Computed values

In2GaAl4P7 (space group Imm2), Cd substituting for In, 1 in 4 / PBEsol / ΔE_sub: 1.01 eV
Ba3MgAg2 (space group No. 123), Ag-site Pt, 1 in 8 / PBEsol / ΔE_sub: -0.91 eV
Co5Si3 (space group No. 193), Co-site Fe (8-fold site), 1 in 20 / PBEsol / ΔE_sub: 0.12 eV
SrPt4In (space group F-43m), Tl substituting for In, 1 in 4 / vdW-DF3-opt2 (remark: doubtful: it includes the strain energy of another functional's geometry) / ΔE_sub: 0.32 eV